Simulation summary

Q: What does rev-vdW-DF2//r2SCAN+rVV10 give for the reaction Ge-H* + Ru(tmm)(CO)3 → Ge-Ru(CO)3(tmm·H)* (Ru(tmm)(CO)3 = tricarbonyl(trimethylenemethane)ruthenium) on Si0.5Ge0.5(100), with OH on each dimer's Si and H on its Ge, on alternate sides of the row (1.22 nm² cell) (remark: not checked against measurements; one random arrangement of the alloy)?
A: The E(adsorbed products) − E(separated reactants) is -0.90 eV.

Q: What does HSE06-D3(BJ)//r2SCAN+rVV10 give for the reaction Ru(C5H5)* + H2 → RuH* + CpH on AlN(0001), with NH2 on three in four of the top Al atoms and NH3 on the rest, carrying the product of N-H* + RuCp2 → N-Ru(C5H5)* + CpH (A = 1.00 nm² per cell) (remark: not checked against measurements; a structure isn't fully relaxed; the polar slab has an unscreened field; the reference surface relaxed to a lower form)?
A: The ΔE_rxn (separated reactants → separated products) is 2.98 eV and the product desorption energy is 2.00 eV.